{"compound": "T2-Ta₅B₂Si", "system": "neutral tantalum monovacancy (9-fold site), 32-atom cell, μi = μi(pure element)", "method": "SCAN+rVV10", "remark": "doubtful: it includes the strain energy of another functional's geometry", "E_form [eV]": 4.8}
{"compound": "SrAg3Ga2", "space_group": "P6/mmm", "system": "neutral Sr interstitial, 36-atom cell, from the pure elements", "method": "HSE06 hybrid DFT", "remark": "doubtful: it includes the strain energy of another functional's geometry", "E_form [eV]": 2.4}
{"compound": "CdIn5Al2Sb8", "space_group": "C2", "system": "close pair", "method": "r2SCAN+rVV10+SOC", "remark": "doubtful: it includes the strain energy of another functional's geometry", "pairwise interaction energy ΔE_int (positive = repulsive) [eV]": 0.178}
{"compound": "TiMoCu", "space_group": "P4/nmm", "system": "neutral copper-on-titanium antisite, 24-atom cell, μi = μi(pure element)", "method": "vdW-DF3-opt1", "remark": "doubtful: it includes the strain energy of another functional's geometry", "E_form [eV]": 1.4}
{"compound": "Y₃GeTe₂", "space_group": "C2/m", "system": "(0 1 0) surface plane, film 19.0 angstroms in thickness", "method": "PET-OMat-S (machine-learned potential)", "γ_surf [J m⁻²]": 1.2}
{"compound": "YScCSe", "space_group": "R3m", "system": "(112̄0) surface plane, film 5.4 angstroms in thickness", "method": "DFT-LDA", "E_vac − E_VBM [eV]": 3.7}
{"compound": "Ca2AgAuAs2", "space_group": "P-6m2", "system": "(11-20) surface, 8.8 Å film", "method": "HSE06 hybrid DFT", "E_vac − E_VBM [eV]": 4.4}
{"compound": "Cd3S2Te", "space_group": "P63mc", "system": "neutral Cd-on-Te antisite, 48-atom cell", "method": "DFT (PBEsol)", "remark": "doubtful", "total spin magnetic moment of the cell [Bohr magnetons]": 0.221, "maximum spin magnetic moment on a single atom [Bohr magnetons]": 0.019}
{"compound": "Ta₃NbMn₂", "space_group": "P4/mmm", "system": "(1 0 1) surface plane, film 11.7 angstroms in thickness", "method": "r2SCAN meta-GGA", "mean nearest-neighbor separation [Å]": 2.596, "z_max − z_min of the slab's atomic positions [Å]": 10.39, "shortest interatomic distance [Å]": 2.447}
{"compound": "WRu₂Al", "space_group": "Fm3̄m", "system": "(1 1 0) surface plane, film 6.4 angstroms in thickness", "method": "r2SCAN meta-GGA", "density of states within about 0.2 eV of the Fermi energy [states/eV per atom]": 0.503}
{"compound": "V", "space_group": "Im-3m", "system": "(111) surface, 16.2 Å film", "method": "PET-OMAD-S (machine-learned potential)", "γ_surf [J m⁻²]": 2.8, "expt.": "V (bcc, Im-3m): mean surface energy 2.5 J/m²"}
{"compound": "TaNb3VN5", "space_group": "P3m1", "system": "neutral N vacancy (site 4 of 5), 40-atom cell", "method": "r2SCAN meta-GGA", "average outward breathing displacement of the defect's nearest neighbours [Å]": 0.014, "maximum displacement of a host atom from its unrelaxed position [Å]": 0.025}
{"compound": "Cu₂HfSSe₂", "space_group": "C2/m", "system": "(0 0 1) surface plane, film 19.9 angstroms in thickness", "method": "BEEF-vdW", "E_vac − E_CBM [eV]": 4.1}
{"compound": "SnSi₁₁", "space_group": "P31m", "system": "neutral hydrogen interstitial, 36-atom simulation cell, Si-rich chemical potentials", "method": "DFT (PBEsol)", "remark": "doubtful", "E_form [eV]": 1.2}
{"compound": "CaYAl₂Si₂", "space_group": "C2/m", "method": "SevenNet-0 (machine-learned potential)", "bulk modulus K [GPa]": 57}
{"compound": "Nb₂RuPd₅", "space_group": "Pbam", "method": "r2SCAN meta-GGA", "density of states within about 0.4 eV of the Fermi energy [states/eV per atom]": 0.598}